Simulation summary

Within PBE, Si3Ge2Sn in Imm2 is found to have an a of 4.065 Å, a unit-cell edge length b of 4.070 Å and a lattice parameter c of 17.31 Å.